compound, case, method, remark, result
amorphous HfO2 with 6.7 OH/nm² after O-H* + Ru(cymene)(chd) → O-Ru(cymene)(chd·H)*, "reaction Ru(cymene)(chd·H)* + H2 → RuH(cymene)(chd·H)* + H* (with that H on an atom that held the fragment), 1.19 nm² slab cell, gas phase at 10 Pa", transition-state theory on HSE06-D3(BJ)//r2SCAN+rVV10, not checked against measurements; a lower path may exist; one patch of a glass that a learned potential made; with estimated vibrations, "common logarithm of the forward reaction rate coefficient (per second, from the adsorbed state) at 250 °C -2.5"
amorphous SiO2 with 4.1 OH per nm², "reaction [C6H5O]* + Ru(tmm)(CO)3 → [C6H5O]Ru(tmm)(CO)2* + CO (Ru(tmm)(CO)3 = tricarbonyl(trimethylenemethane)ruthenium) at a full inhibitor layer of phenol (bound by phenol + OH* → C6H5O* + H2O; 4.1 per nm²), 1.45 nm² cell, gas at 10 Pa", transition-state theory on ωB97M-V//r2SCAN+rVV10, "not checked against measurements; from a constrained structure, not a true saddle; one patch of a glass that a learned potential made; the final products' energy is unknown; the slab has a lower form; with estimated vibrations", "log10 of net reaction events per site per second at 150 °C, disregarding competing reactions -47.7; log10 of net reaction events per site per second at 250 °C, disregarding competing reactions -38.9; log10 of net reaction events per site per second at 350 °C, disregarding competing reactions -32.9"
a-Al2O3 (F coverage: 7.2 nm⁻²), "tricarbonyl(trimethylenemethane)ruthenium adsorbed on a full inhibitor layer of aniline (bound by aniline → aniline*; 0.9 per nm²), 1.11 nm² slab cell, gas phase at 10 Pa", transition-state theory on rev-vdW-DF2//r2SCAN+rVV10, not checked against measurements; one patch of a glass that a learned potential made; the slab has a lower form; with estimated vibrations, "log10 of the fractional coverage of physisorbed or chemisorbed intact molecules in equilibrium with the gas at 250 °C, not counting reactions -9.2"
clean tungsten (110) surface, "reaction Zr(NMe2)4 → C8H23N4Zr* + H* (by C-H scission; Zr(NMe2)4 = tetrakis(dimethylamido)zirconium) at a full inhibitor layer of aniline (bound by aniline → C6H6N* + ½ H2; 2.7 per nm²), 1.48 nm² slab cell, gas phase at 10 Pa", transition-state theory on optB88-vdW//r2SCAN+rVV10, "not checked against measurements; a product has no bond to the surface, and might desorb; an unconfirmed saddle; assumes that the H is carried off; with estimated vibrations", "log10 of net reaction events per site per second at 150 °C, disregarding competing reactions -6.9; log10 of net reaction events per site per second at 250 °C, disregarding competing reactions -6.9; log10 of net reaction events per site per second at 350 °C, disregarding competing reactions -6.9"
bare TiSi2(001) in the C54 phase, "(cyclopentadienyl)trimethoxohafnium adsorbed, A = 1.57 nm² per cell", r2SCAN+rVV10, the slab has a lower form, "μ_cell(after adsorption) − μ_cell(before adsorption), positive for the positive end outward 0.32 e Å; adsorption-induced change in work function, ΔW -0.39 eV; ZPVE contribution to the adsorption energy 0.05 eV; harmonic-limit adsorption entropy at 250 °C, 1 bar -279 J/(mol K)"
bare Co(0001), "reaction [C5H14NSi]* + CoCp(CO)2 → C5H5* + [C5H14NSi]Co(CO)2* (CoCp(CO)2 = dicarbonyl(cyclopentadienyl)cobalt) at a full inhibitor layer of (dimethylamino)trimethylsilane (bound by SiMe3(NMe2) → SiC5H14N* + ½ H2; 2.0 per nm²), 1.47 nm² cell, gas at 10 Pa", transition-state theory on optB88-vdW//r2SCAN+rVV10, "not checked against measurements; from a constrained structure, not a true saddle; with estimated vibrations", "common logarithm of the forward reaction rate coefficient (per second, from the adsorbed state) at 250 °C -15.1"
"GaN(0001), with OH on three in four of the top Ga atoms and H2O on the rest", "reaction O-H* + MoO2Cl2 → O-MoO2Cl* + HCl, 1.05 nm² cell", ωB97M-V//r2SCAN+rVV10, r2SCAN+rVV10 missed its lab check on barriers; a lower path may exist; other bonds change too; the polar slab has an unscreened field; the slab has a lower form, energy of the transition state with respect to the separated reactants -0.22 eV
bare Ru(0001), "reaction Hf(NMe2)4 → C8H23HfN4* + H* (by C-H scission; Hf(NMe2)4 = tetrakis(dimethylamido)hafnium) at a full inhibitor layer of 1,3-diisopropylimidazol-2-ylidene (bound by IiPr → C9H15N2* + ½ H2; 1.9 per nm²), 1.57 nm² cell", r2SCAN+rVV10, not checked against measurements, "energy of the transition state with respect to the separated reactants 0.61 eV; activation energy from the adsorbed state 1.37 eV; increase in TS energy caused by the inhibitor, relative to the uninhibited surface, each at its best site 4.18 eV"
"TiN(111) with a complete layer of O on the next layer's N sites and H on every third O, carrying the product of O-H* + WCl5 → O-WCl4* + HCl", "reaction WCl4* + H2 → WHCl3* + HCl, 0.93 nm² slab cell, gas phase at 10 Pa", transition-state theory on rev-vdW-DF2//r2SCAN+rVV10, not checked against measurements; a lower path may exist; the precursor's own reaction is doubtful, "Arrhenius activation energy of the reaction from the adsorbed state at 250 °C 0.97 eV; common logarithm of the forward reaction rate coefficient (per second, from the adsorbed state) at 250 °C 3.5; common logarithm of the rate coefficient for the reverse process (per second) at 250 °C 12.5; log10 of the reaction probability per impingement at T = 250 °C -13.4"
bare Cu(111), "reaction C8H17S* + H2O → OctSH + OH* at a full inhibitor layer of 1-octanethiol (bound by OctSH → C8H17S* + ½ H2; 6.1 per nm²), 1.48 nm² cell, gas at 10 Pa", transition-state theory on rev-vdW-DF2//r2SCAN+rVV10, r2SCAN+rVV10 missed its lab check on layers' densities and losses; a higher saddle may lie on the way; a lower path may exist, "log10 of net reaction events per site per second at 150 °C, disregarding competing reactions -16.8; log10 of net reaction events per site per second at 250 °C, disregarding competing reactions -11.8; log10 of net reaction events per site per second at 350 °C, disregarding competing reactions -8.8; log10 of net reaction events per site per second at 450 °C, disregarding competing reactions -7.2"
clean molybdenum (110) surface, "Mo(CO)6 adsorbed on a full inhibitor layer of butyltrihydroxysilane (bound by Si(nBu)(OH)3 → SiC4H11O3* + ½ H2; 5.2 per nm²), less one molecule per cell,, A = 1.54 nm² per cell", r2SCAN+rVV10, the reference layer relaxed to a lower form, nearest-neighbour distance from the molecule's O to inhibitor H 2.49 angstrom; height of the precursor Mo atom above the topmost heavy atom of the undisturbed layer 1.9 angstrom; net Bader charge on the adsorbed molecule -0.06 e
"bare Cu(111) versus hydroxylated monoclinic ZrO2(-111), with 4.5 bridging OH per nm²", "initial uptake of bis(cyclopentadienyl)dimethylhafnium with no inhibitor, precursor at 10 Pa", transition-state theory on r2SCAN+rVV10 (no better than guessing on published processes), "this method missed its lab check on sticking probabilities; first steps on ideal surfaces, not a film's selectivity; the limits are for a further step that takes 1 s or no time; this approach missed its lab check on selectivity; uptake on Cu(111) may be too high", "lower bound on log10 of the ratio of uptake rates, Cu(111) to ZrO2, at 150 °C -6.3; lower bound on log10 of the ratio of uptake rates, Cu(111) to ZrO2, at 250 °C -5.6; lower bound on log10 of the ratio of uptake rates, Cu(111) to ZrO2, at 350 °C -4.6; orders of magnitude by which uptake on Cu(111) is faster than on ZrO2 at 150 °C, upper limit -2.3"
"hydroxylated hexagonal La2O3(0001), with 10.0 OH per nm²", "MoF6 adsorbed, 1.20 nm² cell", ωB97M-V//r2SCAN+rVV10, "not checked against measurements; includes a surface proton's move; the slab has a lower form; the surface has many forms, and lower ones may exist", "adsorption energy for molecular (undissociated) adsorption, negative if favourable -3.54 eV"
"bare WC(0001), W-terminated", "reaction Hf(NMe2)4 → C8H23HfN4* + H* (by C-H scission; Hf(NMe2)4 = tetrakis(dimethylamido)hafnium) at a full inhibitor layer of (dimethylamino)trimethylsilane (bound by SiMe3(NMe2) → SiC4H12N* + CH3*; 1.1 per nm²), 0.88 nm² slab cell, gas phase at 10 Pa", transition-state theory on rev-vdW-DF2//r2SCAN+rVV10, "not checked against measurements; assumes that the H is carried off; from a constrained structure, not a true saddle; other bonds change too; with estimated vibrations", "log10 of net reaction events per site per second at 150 °C, disregarding competing reactions -2.9; log10 of net reaction events per site per second at 250 °C, disregarding competing reactions -3.7; log10 of net reaction events per site per second at 350 °C, disregarding competing reactions -4.2"
"β-Si3N4(0001) (surface coverage per nm²: 6.0 Cl, 6.0 NH)", "MoCl5 adsorbed, A = 1.50 nm² per cell", HSE06-D3(BJ)//r2SCAN+rVV10, not checked against measurements, "adsorption energy for molecular (undissociated) adsorption, negative if favourable -0.52 eV"
"bare cubic TaN(100), distorted", "reaction MoO2(acac)2 → C10H13MoO6* + H* (by C-H scission, with the H going to the surface's N; MoO2(acac)2 = bis(acetylacetonato)dioxomolybdenum), 1.54 nm² cell", r2SCAN+rVV10, this method missed its lab check on barriers; a structure isn't fully relaxed; crowded by its periodic images; other bonds change too; the ideal slab's distortion is peculiar to this cell, energy of the transition state with respect to the separated reactants -7.33 eV
amorphous MoO3 with 4.1 OH per nm² (a model of molybdenum's native oxide), "reaction MoCl5 → MoCl4* + Cl* at a full inhibitor layer of butylphosphonic acid (bound by BuPO3H2 + OH* → PC4H10O3* + H2O; 3.4 per nm²), 1.46 nm² cell, gas at 10 Pa", transition-state theory on r2SCAN+rVV10, "not checked against measurements; a lower path may exist; a structure isn't fully relaxed; from a constrained structure, not a true saddle; may be too low, as electrons probably enter the slab's coarsely sampled conduction band; one patch of a glass that a learned potential made; with estimated vibrations", "common logarithm of the forward reaction rate coefficient (per second, from the adsorbed state) at 400 °C 6.5"
wurtzite ZnO(0001) surface hydroxylated with 5.6 OH/nm² at bridging sites, "reaction Hf(NMe2)4 → Hf(NMe2)3* + NMe2* (Hf(NMe2)4 = tetrakis(dimethylamido)hafnium) at a full inhibitor layer of (dimethylamino)trimethylsilane (bound by SiMe3(NMe2) + H* → SiC3H9* + C2H7N; 2.8 per nm²), less one molecule per cell,, A = 1.44 nm² per cell", r2SCAN+rVV10, "not checked against measurements; a lower path may exist; a surface atom is drawn up, over an unknown barrier; from a constrained structure, not a true saddle; the polar slab has an unscreened field; the top may be a constrained point on the way into the layer", "energy of the transition state with respect to the separated reactants -0.30 eV; increase in TS energy caused by the inhibitor, relative to the uninhibited surface, each at its best site 2.72 eV"
clean rhodium (111) surface, "reaction SiMe3(NMe2) → C5H14NSi* + H* (by C-H scission; SiMe3(NMe2) = (dimethylamino)trimethylsilane), A = 0.99 nm² per cell", RPBE//r2SCAN+rVV10, r2SCAN+rVV10 missed its lab check on barriers; its electronic state is in doubt; r2SCAN+rVV10's magnetism here may be an artefact, activation energy from the adsorbed state 0.65 eV; energy of the transition state with respect to the separated reactants 1.28 eV
"disordered RuO2 layer on Ru(0001), with 3.8 OH per nm² (a model of ruthenium's native oxide), carrying the product of O-H* + MoOCl4 → O-MoOCl3* + HCl", "reaction MoOCl3* + H2 → MoHOCl2* + HCl, A = 1.57 nm² per cell", r2SCAN+rVV10, one patch of a glass that a learned potential made, atoms-in-molecules (AIM) charge of the reacting Mo atom at the transition state 2.30 e; atoms-in-molecules (AIM) charge of the reacting Cl atom at the transition state -0.43 e
wurtzite CoO(0001) with 5.7 bridging OH per nm² (a model of cobalt's native oxide), "MoCl5 adsorbed on a full inhibitor layer of 3-hexyne (bound by hexyne + H* → C6H11*; 2.8 per nm²), less one molecule per cell,, 1.40 nm² cell", transition-state theory on optB88-vdW//r2SCAN+rVV10, not checked against measurements; this method nearly closes the oxide's gap; with estimated vibrations, Arrhenius activation energy of molecular desorption at 400 °C 2.72 eV; common logarithm of k_des in s⁻¹ for the molecularly adsorbed species leaving intact at 250 °C -8.6; common logarithm of k_des in s⁻¹ for the molecularly adsorbed species leaving intact at 400 °C -2.7; common logarithm of k_des in s⁻¹ for the molecularly adsorbed species leaving intact at 550 °C 1.0